Task: estimate the PBEsol result for SrZrAsH [P4/nmm].
Answer: ΔHf -0.84 eV per atom